{"formula": "Zr5Sb3P", "sg": "P63/mcm", "xc": "DFT-r2SCAN", "crystal density [g/cm3]": 7.49, "decomposition energy ΔEd (compound minus competing phases) [meV/atom]": 19, "cohesive energy Ec [eV per atom]": 5.40, "D(EF) [per eV per atom]": 0.66}
{"formula": "magnesium metaniobate (MgNb2O6)", "sg": "C2/m, no. 12", "xc": "DFT-r2SCAN", "crystal density [g/cm3]": 4.56, "decomposition energy ΔEd (compound minus competing phases) [meV/atom]": 73, "cohesive energy Ec [eV per atom]": 6.43, "expt.": "MgNb2O6 (columbite, Pbcn): density = 5.04 g/cm³"}
{"formula": "AlNb2B6", "sg": "P6/mmm, no. 191", "xc": "DFT-r2SCAN", "crystal density [g/cm3]": 5.73, "decomposition energy ΔEd (compound minus competing phases) [meV/atom]": 64, "cohesive energy Ec [eV per atom]": 6.45, "D(EF) [per eV per atom]": 0.23}
{"formula": "CaSiTeO6", "sg": "P312, no. 149", "xc": "DFT-r2SCAN", "crystal density [g/cm3]": 4.55, "decomposition energy ΔEd (compound minus competing phases) [meV/atom]": 10, "cohesive energy Ec [eV per atom]": 5.20}